Nb1 Ru12 Ta3 (Im-3m, no. 229)
functional: DFT (LDA)
remark: doubtful: it includes the strain energy of another functional's geometry
energy of mixing ΔE_mix (reference states: NbRu3 and TaRu3, both in space group Pm-3m): -0.467 meV/atom

Nb3 Ru12 Ta1 (Im-3m, no. 229)
functional: revTPSS
remark: doubtful: it includes the strain energy of another functional's geometry
energy of mixing ΔE_mix (reference states: NbRu3 and TaRu3, both in space group Pm-3m): -0.633 meV/atom